{"formula": "Sb3O4F", "sg": "P21/c", "case": "at 600 K", "xc": "r2SCAN", "frequency below which phonons contribute 50% of κ_L in 100 nm grains [1/cm]": 33, "frequency below which phonons contribute 90% of κ_L in 100 nm grains [1/cm]": 257}
{"formula": "A15 W3Si", "xc": "PBEsol+SOC", "ω_p [eV]": 5.7, "rms Fermi velocity √⟨v_F²⟩ [×10⁶ m/s]": 0.67, "sum of the spin-up and spin-down DOS at the Fermi energy [per eV per atom]": 0.40, "electron–phonon coupling constant λ": 0.46, "electron–phonon transport coupling constant λ_tr": 0.46, "λ_tr-weighted median phonon energy [meV]": 16}
{"formula": "CrAuS2", "sg": "R-3m, No. 166", "xc": "r2SCAN", "average on-site force constant of Au [N/m]": 114, "average on-site force constant of Cr [N/m]": 209, "average on-site force constant of S [N/m]": 190}
{"formula": "B20 PtAl", "sg": "P213", "xc": "r2SCAN", "enthalpy of formation [eV/atom]": -1.11, "expt.": "formation enthalpy = -47.95 kcal/mol (298 K)"}
{"formula": "Ag2BaGeTeS3", "sg": "P1, No. 1", "xc": "r2SCAN+rVV10 and r2SCAN", "remark": "signs depend on the cell's orientation", "piezoelectric stress constant (e21) [C m⁻²]": 0.03, "piezoelectric stress constant (e22) [C m⁻²]": -0.39, "piezoelectric stress constant (e23) [C m⁻²]": 0.14, "piezoelectric stress constant (e24) [C m⁻²]": 0.12, "piezoelectric stress constant (e25) [C m⁻²]": -0.01, "piezoelectric stress constant (e26) [C m⁻²]": 0.28}
{"formula": "SrNb4O11", "sg": "P6322", "case": "holes", "xc": "HSE06+SOC", "maximum power factor divided by relaxation time at 300 K [×10¹⁰ W/(m K² s)]": 13, "maximum power factor divided by relaxation time at 600 K [×10¹⁰ W/(m K² s)]": 24, "maximum power factor divided by relaxation time at 900 K [×10¹⁰ W/(m K² s)]": 26}
{"formula": "TaB2", "sg": "I41/amd", "xc": "r2SCAN", "energy below which phonons contribute half of the electrical resistivity at 77 K [meV]": 17}
{"formula": "WAlO4", "sg": "C2/m, No. 12", "xc": "r2SCAN+U", "mean vibrational wavenumber of the Al sublattice [1/cm]": 407, "mean vibrational wavenumber of the W sublattice [1/cm]": 205, "mean vibrational wavenumber of the O sublattice [1/cm]": 515}
{"formula": "LaScO3 (lanthanum scandate)", "sg": "P63/mmc, No. 194", "xc": "r2SCAN", "remark": "has imaginary modes; without LO-TO splitting", "top zone-centre optical mode [1/cm]": 696}
{"formula": "Bi2BaSe4", "sg": "Cmcm, No. 63", "case": "negative charge carriers (e⁻)", "xc": "r2SCAN+SOC", "remark": "The undoped crystal's own electrons and holes change the coefficient by 10 μV/K or more up to 10¹⁸ per cm³ at 600 K and up to 10¹⁹ at 900 K, and the second set's often at heavier doping and lower temperature too. Those values hang on the gap, and on giving electrons and holes the same relaxation time. r2SCAN usually makes a gap too narrow. HSE06 gives these bands a gap of 0.38 eV", "thermoelectric power at 600 K and a carrier density of 1e+18 cm⁻³ [μV/K]": -176, "thermoelectric power at 600 K and a carrier density of 1e+19 cm⁻³ [μV/K]": -178, "thermoelectric power at 600 K and a carrier density of 1e+20 cm⁻³ [μV/K]": -79}
{"formula": "Sb4Se3", "sg": "R-3m, No. 166", "xc": "r2SCAN+rVV10", "centroid of the phonon DOS [1/cm]": 104, "equivalent Debye temperature for the first phonon frequency moment [K]": 200, "width of the largest phonon bandgap [1/cm]": 0, "zero-point vibrational energy (ZPVE) [meV/atom]": 19.4, "gravimetric heat capacity at constant volume (298 K) [J/g·K]": 0.235}
{"formula": "CsPb(CO3)F (cesium lead carbonate fluoride)", "sg": "P-6m2, No. 187", "case": "hole transport", "xc": "HSE06+SOC", "thermoelectric power at 300 K and a carrier density of 1e+18 cm⁻³ [μV/K]": 526, "thermoelectric power at 300 K and a carrier density of 1e+19 cm⁻³ [μV/K]": 330, "thermoelectric power at 300 K and a carrier density of 1e+20 cm⁻³ [μV/K]": 153, "thermoelectric power at 300 K and a carrier density of 1e+21 cm⁻³ [μV/K]": 41}